First-principles data

GGA-PBEsol predicts that Hf<sub>10</sub>PbSi (hafnium lead silicide) (C2/m, No. 12) has a formation energy per atom of -0.11 eV atom⁻¹. PET-OMat-S (machine-learned potential) predicts that Zn<sub>6</sub>S<sub>2</sub>SeTe<sub>3</sub> (P3m1, No. 156) has a formation energy per atom of -0.57 eV atom⁻¹. TM gives Ta<sub>2</sub>N (tantalum nitride) (P6<sub>3</sub>/mmc, No. 194) a formation energy per atom of -0.75 eV atom⁻¹. Experimentally, Ta2N (phase not stated) has a formation enthalpy of -270.3 kJ/mol (298.15 K). GGA-PBEsol predicts that Ca<sub>4</sub>Au<sub>2</sub>AsP (P2/m, No. 10) has a formation energy per atom of -0.86 eV atom⁻¹. r²SCAN predicts that Ag<sub>3</sub>Cu intermetallic (Pmm2, No. 25) has a formation energy per atom of 0.10 eV atom⁻¹. GGA-PBEsol predicts that IrPd<sub>2</sub>Al<sub>4</sub> intermetallic (Cmmm, No. 65) has a formation energy per atom of -0.80 eV atom⁻¹. MACE-MPA-0 (machine-learned potential) gives Li<sub>2</sub>Nb<sub>2</sub>Se<sub>3</sub>S (P3m1, No. 156) a formation energy per atom of -1.12 eV atom⁻¹. MACE-MPA-0 (machine-learned potential) gives InGa2BP4 (R3m) a formation energy per atom of -0.10 eV atom⁻¹. AM05 gives Cs<sub>4</sub>Sn<sub>4</sub>Br<sub>5</sub>Cl<sub>7</sub> (Pm, No. 6) a formation energy per atom of -1.33 eV atom⁻¹. TM gives Ca2RhAl3 (R-3m) a formation energy per atom of -0.47 eV atom⁻¹. r²SCAN gives Ba3ZnN2O (P4/mmm) a formation energy per atom of -1.25 eV atom⁻¹. GGA-PBEsol predicts that MnOsSi<sub>4</sub> (manganese osmium silicide) (P4/mmm, No. 123) has a formation energy per atom of -0.35 eV atom⁻¹. r2SCAN+D3(BJ)-ATM+SOC gives FrAgCuPo<sub>2</sub> (I-4m2, No. 119) a formation energy per atom of -0.26 eV atom⁻¹. DFT-LDA predicts that Cd<sub>3</sub>ZnS<sub>2</sub>Se<sub>2</sub> (R3m, No. 160) has a formation energy per atom of -0.63 eV atom⁻¹. DFT-LDA gives Be<sub>2</sub>Zn<sub>2</sub>SeTe<sub>3</sub> (Cm, No. 8) (remark: doubtful: it includes the strain energy of another functional's geometry) a formation energy per atom of -0.44 eV atom⁻¹. HSE gives Hf<sub>4</sub>CN<sub>3</sub> (P4/mmm, No. 123) (remark: doubtful: it includes the strain energy of another functional's geometry) a formation energy per atom of -1.63 eV atom⁻¹. AM05 gives Sc<sub>3</sub>Mn<sub>2</sub>Zn intermetallic (P4/mmm, No. 123) a formation energy per atom of -0.03 eV atom⁻¹. r²SCAN gives BeCd<sub>4</sub>Se<sub>3</sub>Te<sub>2</sub> (Imm2, No. 44) a formation energy per atom of -0.63 eV atom⁻¹. HSE gives MgZn<sub>3</sub>S<sub>2</sub>Se<sub>2</sub> (Pm, No. 6) a formation energy per atom of -1.03 eV atom⁻¹. SevenNet-l3i5 (machine-learned potential) gives SrPbAlNbO<sub>6</sub> (F-43m, No. 216) a formation energy per atom of -2.52 eV atom⁻¹. RPA@r2SCAN predicts that SbAlF<sub>6</sub> (R-3, No. 148) has a formation energy per atom of -2.98 eV atom⁻¹. r²SCAN predicts that IrCuAl<sub>2</sub> intermetallic (Fm-3m, No. 225) has a formation energy per atom of -0.64 eV atom⁻¹. HSE predicts that Zn2Ge2P2SbAs (P1) has a formation energy per atom of -0.19 eV atom⁻¹. SevenNet-0 (machine-learned potential) predicts that Ca<sub>3</sub>ZnAl<sub>3</sub>Cd<sub>2</sub> intermetallic (P-62m, No. 189) (remark: doubtful: it relaxed to a cell whose proportions differ from the given one's by over 8%) has a formation energy per atom of -0.31 eV atom⁻¹. HSE gives YNb<sub>2</sub>Ni<sub>2</sub> intermetallic (I4/mmm, No. 139) a formation energy per atom of 0.01 eV atom⁻¹. HSE predicts that TlO (thallium oxide) (I4/mmm, No. 139) (remark: doubtful: it includes the strain energy of another functional's geometry) has a formation energy per atom of -0.60 eV atom⁻¹. r²SCAN gives Li<sub>2</sub>Ta<sub>2</sub>SeS<sub>3</sub> (P3m1, No. 156) a formation energy per atom of -1.38 eV atom⁻¹. DFT-LDA gives La<sub>3</sub>As<sub>2</sub>O (Immm, No. 71) (remark: doubtful: it includes the strain energy of another functional's geometry) a formation energy per atom of -1.93 eV atom⁻¹. r²SCAN gives SrAl2O4 (P6322) a formation energy per atom of -3.28 eV atom⁻¹. Experimentally, SrAl2O4 (α, P21) has a formation enthalpy of -2338.9 kJ/mol (298 K). SevenNet-0 (machine-learned potential) predicts that BaSr<sub>3</sub>Co<sub>2</sub>Pd<sub>2</sub>N<sub>2</sub> (Fmmm, No. 69) has a formation energy per atom of -0.46 eV atom⁻¹. rVV10 gives CoSr<sub>2</sub>I<sub>6</sub> (cobalt strontium iodide) (C2/m, No. 12) a formation energy per atom of -1.46 eV atom⁻¹. DFT-LDA gives TiIrRhSn intermetallic (I-4m2, No. 119) a formation energy per atom of -0.68 eV atom⁻¹.